First-principles data

Crystal & Case & Method & Remark & Cl–Si bond length in the adsorbate [angstrom] & Si–H bond length in the adsorbate [angstrom] \\
\hline
SiH2Cl2 on the Si-terminated (10-12) surface of TaSi2 precovered with 7.9 Br/nm² & 1.53 nm² cell & rev-vdW-DF2 & the surface itself rearranges; an adsorbed state may be short-lived; it may split as it lands; the layer has a lower arrangement that the search missed; may include a further rebuilding of the surface & 2.06 & 1.48 \\